cubic SrTiO3 (Pm-3m) with Y on 12.5% of the Sr sites (2.1×10²¹ cm⁻³), periodic array of neutral dopants, at the undoped r2SCAN lattice, no spin-orbit coupling by r²SCAN (remark: the same calculation in HSE06 missed its lab check; forms that distort the whole host were lower) → calculated change in the band gap (undoped host with as many electrons in jellium) 0.177 eV, optical effective mass (undoped host with as many electrons in jellium) 0.790 m_e, unscreened plasma energy (undoped host with as many electrons in jellium) 1.91 eV
clean Cu(100) single-crystal surface, ordered monolayer of the phosphonic acid C6H2F5O3P (R-PO(OH)2 → RPO3H* + ½ H2, R = pentafluorophenyl) by optB88-vdW on rev-vdW-DF2 geometries (remark: this kind of calculation missed its lab check) → packing density with the lowest energy per molecule (out of 2.63, 3.16 and 3.94) 3.94 molecules/nm²
molybdenum (space group Im-3m), complex of an interstitial O atom and a substitutional S_Mo defect, 108-site cell, 2.39 Å separation, no common host neighbours, O with 5 Mo neighbours by r²SCAN → change in the relaxation volume on pairing 0.3 Å³, largest displacement of a host atom 0.22 Å, Bader charge of O -1.20 e, shortest O-Mo distance 1.99 Å, Bader charge of S -0.97 e, shortest S-Mo distance 2.34 Å
amorphous mixed oxide of indium, gallium and zinc in the atomic proportions 1:4:1, O atom (bonded to 3 Ga; 3.43 Å from the defect) at an O vacancy holding one H (charge +1; as H on metal; the missing O was bonded to 2 Ga and 1 Zn; nearest metals Ga at 1.7 Å, Ga at 2.2 Å, Zn at 2.7 Å, Ga at 2.9 Å and Ga at 3.5 Å) by LAK on r²SCAN geometries (remark: such values missed their lab check; a learned potential made the glass) → quadrupole coupling C_Q of ¹⁷O 4.78 MHz
titanium monosilicide (space group Pnma), vacancy-mediated tin diffusion, replacing silicon, paired with a silicon vacancy, with b < c < a by RPBE on r²SCAN geometries (remark: not checked against measurements) → solute-vacancy binding energy (positive if they attract) 0.59 eV
HfO2(-111) (monoclinic, clean surface), Cl atom (bonded to Mo, and to Hf of the surface; Cl-Mo 2.60 Å, Cl-surface Hf 2.65 Å) of intact adsorbed MoOCl4, surface coverage 0.76 nm⁻² by HSE06 ΔSCF on r²SCAN+rVV10 geometries (remark: not checked against measurements) → core-level Cl 2p3/2 binding-energy shift (relative to Cl bonded to Mo in gaseous MoOCl4) -2.03 eV
a-InGaZnO4 (cooling rate 270 K/ps), O atom (neighbours Zn at 1.98 Å (which has 4 O), Zn at 2.11 Å (3 O), In at 2.13 Å (6 O), In at 2.16 Å (5 O); 2.82 Å from the defect) at an O vacancy (charge 0; the missing O was bonded to 2 In and 1 Zn; nearest metals Zn at 1.7 Å, In at 1.8 Å, In at 2.3 Å, Ga at 3.2 Å and Ga at 3.2 Å), 1 eV broadening applied, energy calibrant: measured ZnO peak by LAK with a full core hole on r²SCAN geometries (remark: not checked against measurements; a learned potential made the glass) → peak cross-section of the O K-edge absorption (1st of 2 peaks) 0.89 Mb, peak cross-section of the O K-edge absorption (2nd of 2 peaks) 0.87 Mb
elementary step CHC(CF3)O* + O* → CC(CF3)O* + OH* on Ir(100) by r²SCAN+rVV10//rev-vdW-DF2 (remark: not checked against measurements) → reaction energy (each species adsorbed separately) 0.24 eV
alpha-Al2O3 (space group R-3c), Cl on O's site next to La on Al's site, charge +1, atom: O with 4 Al at 1.89 to 2.13 Å and 1 La at 2.68 Å, 2.7 Å from the defect by PBEsol ΔSCF on r²SCAN geometries (remark: such values missed their lab check) → core-level O 1s binding-energy shift (relative to the perfect crystal) 0.37 eV
Pca21-phase Hf0.5Zr0.5O2 doped with 3.12% Ga and 3.12% Sc (cation-site basis) and containing 1.56% compensating O vacancies (O-site basis), stress-free, one Hf15Zr15GaScO63 SQS, monodomain, 1 = long axis, 3 = polarization direction with fluorite as the nonpolar reference by r²SCAN+rVV10 (remark: not checked against measurements) → piezoelectric constant d33 -1.8 pm/V, piezoelectric constant d31 -2.3 pm/V, piezoelectric constant d32 -2.4 pm/V, piezoelectric constant d15 -2.6 pm/V, piezoelectric constant d24 9.4 pm/V, piezoelectric constant d33,f of a clamped film (along c) -3.29 pm/V
As DB (backed by 2 Ga + 1 In) near the Al2O3/In0.5Ga0.5As(110) interface, 1.1 Å into the In0.5Ga0.5As from interface 2, the lower (110) face of In0.5Ga0.5As against Al2O3, total charge 0, reaction: As-H + H2O → As-OH + H2 by HSE (remark: one path at one site in one model; an end point may not be fully relaxed; not checked against measurements) → energy of the final state relative to the neutral passivated site alone and H2O in the gas 0.84 eV
aqueous cleavage of the Si-N bond of Si(SiH3)2(NH2)-NHSiH3 (a cluster model of silicon-rich nitride) by HF with H3O⁺, 3 extra explicit H2O, [preassociated etchant] = 1 M, associative mechanism by r²SCAN-D4/SMD//B3LYP-D4 (remark: this method missed its lab check; probably overstates the barrier, as another protonated group would leave first; rough, as its top isn't a saddle; ωB97M-V's Si-N barriers are far below those from measured etch rates) → Gibbs energy barrier at 25 °C (largest rise from the reactants or any minimum reached first) 19.8 kJ/mol, log10 of the Eyring rate per bond in s⁻¹ (25 °C, 1 mol/L of preassociated etchant) 9.3
interstitial H near the interface of amorphous Al2O3 on ZnO(11-20), 2.7 Å into the amorphous Al2O3 from interface 1, bonded to 1 O at charge +1, bonded to 2 Al at charge -1 by HSE (remark: one site in one model; one charge is only metastable; not converged with the cell's size; this method missed its lab check) → transition level above valence band of ZnO (+1/0) 6.29 eV, transition level below conduction band of ZnO (+1/0) -3.77 eV, transition level above valence band of amorphous Al2O3 (+1/0) 6.19 eV, transition level below conduction band of amorphous Al2O3 (+1/0) -0.76 eV, transition level above valence band of ZnO (+1/-1) 3.75 eV, transition level below conduction band of ZnO (+1/-1) -1.23 eV
the aqueous cleavage of the Si-O bond of Si(OH)3-OH by water, 4 further explicit waters, in pure water, an alternative to the lowest path found, associative path by PBE0-D3(BJ)/SMD//B3LYP-D4 (remark: this method missed its lab check) → Gibbs energy barrier at 25 °C (largest rise from the reactants or any minimum reached first) 82.4 kJ/mol
Ni–ligand bond scission in Ni(CH3N(CH3)CH2C(CH3)O)* forming Ni* and CH3N(CH3)CH2C(CH3)O* on Ni2Al3(10-11) with Al termination by harmonic transition-state theory on optB88-vdW//rev-vdW-DF2 (remark: the same calculation in rev-vdW-DF2 missed its lab check on barriers; the saddle has no imaginary mode on a rigid slab; a lower minimum than the products' lies just after the saddle; an earlier saddle may be higher) → log10 of the backward rate constant in s⁻¹ (300 °C, per site at unit coverages) 2.9
isolated slab with 6 metal-atom layers built from bulk P21/c HfO2 in the (-111) orientation, (2×1) slab cell, clean, 2 La-for-Hf substitution and 1 V_O per 87 Å² surface unit cell, dopants in the surface cation plane by LDA on r²SCAN+rVV10 geometries (remark: not checked against measurements) → solution energy (taking up hexagonal La2O3 and giving off monoclinic HfO2) -0.850 eV per La, change on doping in the vacuum-level step (face near the dopants minus far face) -0.83 eV
gas-phase abstraction from AlH(CH3)2 by atomic bromine to form Al(CH3)2 and HBr by CCSD(T)//ωB97X-D3(BJ) → reaction enthalpy at 298 K -7.6 kJ/mol
AlAs (space group F-43m), in tension along [211], other stresses relaxed by RPBE → true tensile stress (at 1% tensile strain) 1.02 GPa, true tensile stress (at 2.5% tensile strain) 2.53 GPa, true tensile stress (at 5% tensile strain) 4.96 GPa, true tensile stress (at 7.5% tensile strain) 7.17 GPa, true tensile stress (at 10% tensile strain) 9.14 GPa, true tensile stress (at 12.5% tensile strain) 10.8 GPa
ordered In0.25Al0.75P (space group P-43m), Ni_{Al}, atomically ordered alloy, each species in equilibrium with its pure elemental phase by rev-vdW-DF2 with HSE06 band edges (remark: not checked against measurements) → formation energy with Fermi level in mid gap 2.34 eV, most stable charge with Fermi level in mid gap -1 e
Cl_O defect in a-In-Zn-O (In/Zn = 1/2), O site originally coordinated by two Zn at 1.96 and 2.03 Å and two In at 2.06 and 2.46 Å by HSE06 (relaxed in HSE06) (remark: a learned potential made the glass; not checked against measurements; one site in one model; includes a lasting rearrangement of the glass) → reaction energy of filling the O vacancy (negative if favourable) (from ½Cl2, charge 0 when empty and +1 when filled, Fermi level at the conduction band minimum) -1.46 eV, reaction energy of filling the O vacancy (negative if favourable) (from ½Cl2, charge +2 when empty and +1 when filled, Fermi level at the conduction band minimum) -3.40 eV
(101) face of α-cristobalite (SiO2) bearing 4.9 single silanols (≡Si–OH) per square nanometre, reaction O-AlMe2* + H2O2 → O-AlMe(OOH)* + CH4 (co-reactant's ligand exchange; following O-H* + AlMe3 → O-AlMe2* + CH4; the grafted Al is bonded to one O and one OH of the surface), A_cell = 1.63 nm² by HSE06-D3(BJ)//r²SCAN+rVV10 with a ωB97M-V cluster correction (remark: not checked against measurements) → adsorption energy before reaction (negative if bound) -0.77 eV, reaction energy (from the separated reactants to the separated products) -1.23 eV, reaction energy (from the separated reactants to the adsorbed products, before desorption) -1.08 eV
an O vacancy with added 2 H near the interface of amorphous Al2O3 on monolayer MoS2, 1.5 Å into the amorphous Al2O3 from interface 1 by r²SCAN+rVV10 (remark: one site in one model; one charge is only metastable; includes a wider rearrangement of the stack; the defect moves or rebonds away from this site; the same calculation in HSE06 missed its lab check) → transition level above valence band of monolayer MoS2 (+2/0) 1.75 eV
anatase titanium dioxide, Mg_{Ti}–H_{i}, charge 0, spin 1/2, about Cs symmetry, nucleus: O with 3 Ti at 1.91 to 2.00 Å, 2.7 Å from the atom with the most spin, mean of 2 alike by PBEsol on HSE06 geometries (remark: this charge is never the stable one) → isotropic ¹⁷O hyperfine coupling a -7.59 MHz, axial ¹⁷O hyperfine coupling b (A∥ = a + 2b) -10.1 MHz, quadrupole coupling eQVzz/h of ¹⁷O -1.09 MHz, net spin on the atom (in its Voronoi cell) 0.064 electrons
O-vacancy defect in an a-In-Sc-O film composition of In:Sc = 5:1 (atomic), 9 sampled electron trap sites, EF at the CBM by HSE06 (relaxed in HSE06) (remark: a learned potential made the glass; not checked against measurements) → share of sites whose stable charge is +2 78 %, share of sites whose stable charge is 0 22 %